Computed values

1. MgIr$_{4}$Zn$_{8}$ (I4/mmm): DFT-r2SCAN bare conduction-electron plasma energy E$_{p}$ 6.47 eV, minimum Drude plasma frequency over polarization directions 5.15 eV, lowest plasmon energy ħω_pl 13.42 eV, −ε$_{1}$/ε$_{2}$ at 633 nm 0.68, fraction of incident sunlight absorbed by an opaque specimen 37 %, daylight transmission at 10 nm thickness 52 %
2. Hf$_{3}$Ir$_{5}$ (Cmmm): DFT-r2SCAN bare conduction-electron plasma energy E$_{p}$ 3.77 eV, minimum Drude plasma frequency over polarization directions 3.57 eV, lowest plasmon energy ħω_pl 14.25 eV, fraction of incident sunlight absorbed by an opaque specimen 45 %, daylight transmission at 10 nm thickness 18 %, width of the energy range where the principal components of Re ε differ in sign 0.00 eV
3. Mg2IrPd (P4/mmm): DFT-r2SCAN bare conduction-electron plasma energy E$_{p}$ 5.85 eV, minimum Drude plasma frequency over polarization directions 5.21 eV, lowest plasmon energy ħω_pl 15.12 eV, −ε$_{1}$/ε$_{2}$ at 633 nm 0.25, fraction of incident sunlight absorbed by an opaque specimen 35 %, daylight transmission at 10 nm thickness 23 %
4. HfPd$_{14}$Cu (P4/mmm): DFT-r2SCAN bare conduction-electron plasma energy E$_{p}$ 4.59 eV, minimum Drude plasma frequency over polarization directions 4.01 eV, lowest plasmon energy ħω_pl 8.25 eV, −ε$_{1}$/ε$_{2}$ at 633 nm 0.68, fraction of incident sunlight absorbed by an opaque specimen 31 %, daylight transmission at 10 nm thickness 25 %
5. Mg$_{7}$Al$_{13}$ (P-3m1): DFT-r2SCAN bare conduction-electron plasma energy E$_{p}$ 5.46 eV, minimum Drude plasma frequency over polarization directions 4.80 eV, lowest plasmon energy ħω_pl 13.95 eV, −ε$_{1}$/ε$_{2}$ at 633 nm 1.6, fraction of incident sunlight absorbed by an opaque specimen 15 %, daylight transmission at 10 nm thickness 12 %
6. Ni$_{3}$Cu (C2/m): DFT-r2SCAN bare conduction-electron plasma energy E$_{p}$ 6.44 eV, minimum Drude plasma frequency over polarization directions 6.00 eV, lowest plasmon energy ħω_pl 11.20 eV, −ε$_{1}$/ε$_{2}$ at 633 nm 0.74, fraction of incident sunlight absorbed by an opaque specimen 27 %, daylight transmission at 10 nm thickness 24 %
7. Sr$_{2}$Pd$_{3}$Sb$_{3}$ (Immm): r²SCAN+rVV10 bare conduction-electron plasma energy E$_{p}$ 3.44 eV, minimum Drude plasma frequency over polarization directions 2.91 eV, lowest plasmon energy ħω_pl 12.77 eV, fraction of incident sunlight absorbed by an opaque specimen 53 %, daylight transmission at 10 nm thickness 41 %, width of the energy range where the principal components of Re ε differ in sign 0.00 eV
8. YZrFe$_{4}$Si$_{4}$ (P4/mmm): DFT-r2SCAN bare conduction-electron plasma energy E$_{p}$ 3.58 eV, minimum Drude plasma frequency over polarization directions 3.52 eV, lowest plasmon energy ħω_pl 17.95 eV, −ε$_{1}$/ε$_{2}$ at 633 nm 0.00, fraction of incident sunlight absorbed by an opaque specimen 46 %, daylight transmission at 10 nm thickness 30 %